crystal & space group & system & method & result \\
\hline
Pt4AlGa intermetallic & Pmc2_1 & - & r2SCAN & near-Fermi-level density of states (DOS, window half-width ≈ 0.4 eV) 0.375 states/eV per atom \\
niobium tungsten vanadium sulfide (NbWV2S8) & P3m1 & neutral oxygen in an interstitial position (O_i), 36-atom supercell & vdW-DF-C09 & near-Fermi-level density of states (DOS, window half-width ≈ 0.4 eV) 0.496 states/eV per atom; degree of spin polarisation around E_F -3.71 %; cell spin magnetic moment 3.012 μ_B; largest on-site spin moment 0.617 μ_B \\
Ti3TaCo8 intermetallic & R3m & - & PBEsol & near-Fermi-level density of states (DOS, window half-width ≈ 0.4 eV) 1.400 states/eV per atom; degree of spin polarisation around E_F -3.87 %; largest on-site spin moment 0.163 μ_B \\
Ca2Zn7Al intermetallic & P-4m2 & neutral calcium self-interstitial (Ca_i), 30-atom supercell & HSE06 & near-Fermi-level density of states (DOS, window half-width ≈ 0.4 eV) 0.343 states/eV per atom \\
ScPd6Sb & P4/mmm & Ga substituting for Sb, 1 in 4 & PBEsol & near-Fermi-level density of states (DOS, window half-width ≈ 0.4 eV) 0.469 states/eV per atom \\
calcium arsenide (Ca5As3) & P6_3/mcm & silicon-on-arsenic substitution (Si_As), doped with 16.7% silicon & LDA & near-Fermi-level density of states (DOS, window half-width ≈ 0.4 eV) 0.267 states/eV per atom \\
VAu7Cu8 intermetallic & C2/m & large pair separation & PBEsol & near-Fermi-level density of states (DOS, window half-width ≈ 0.4 eV) 0.453 states/eV per atom; degree of spin polarisation around E_F 15.99 %; cell spin magnetic moment 3.888 μ_B; largest on-site spin moment 1.704 μ_B \\
yttrium rhodium aluminum germanide (YRhAl4Ge2) & R-3m & neutral antisite rhodium on the germanium sublattice (Rh_Ge), 32-atom supercell & M11-L & near-Fermi-level density of states (DOS, window half-width ≈ 0.4 eV) 0.303 states/eV per atom \\
Ca8PtIn2 & C2/m & - & HSE06 & near-Fermi-level density of states (DOS, window half-width ≈ 0.4 eV) 0.582 states/eV per atom \\
D019 Ti3In & P63/mmc & Mo substituting for Ti, 1 in 18 & HSE06 & near-Fermi-level density of states (DOS, window half-width ≈ 0.4 eV) 0.664 states/eV per atom \\
ZrSi2 & C2/c & Ni substituting for Si (next to 2 Si and 6 Zr), 1 in 20 & r²SCAN+rVV10 & near-Fermi-level density of states (DOS, window half-width ≈ 0.4 eV) 0.267 states/eV per atom \\
TiNb15 & Pm-3m & neutral Nb vacancy (site 1 of 4), 32-atom cell & PBEsol & near-Fermi-level density of states (DOS, window half-width ≈ 0.4 eV) 1.304 states/eV per atom \\
WRh7 intermetallic & Fm-3m & - & r²SCAN+rVV10 & near-Fermi-level density of states (DOS, window half-width ≈ 0.4 eV) 1.028 states/eV per atom \\
calcium magnesium zinc germanide (Ca2MgZn4Ge3) & P-4m2 & neutral missing calcium atom (v_Ca), 30-atom supercell & r2SCAN & near-Fermi-level density of states (DOS, window half-width ≈ 0.4 eV) 0.241 states/eV per atom \\
VNiP & P-62m & O substituting for P (3-fold site), 1 in 9 & LDA & near-Fermi-level density of states (DOS, window half-width ≈ 0.4 eV) 0.964 states/eV per atom \\
tantalum niobium tungsten sulfide (Ta2NbWS8) & Pmm2 & bromine-on-sulfur substitution (Br_S) (site 4 of 4), 1/32 substitution & HSE06+D3(BJ) & near-Fermi-level density of states (DOS, window half-width ≈ 0.4 eV) 0.360 states/eV per atom \\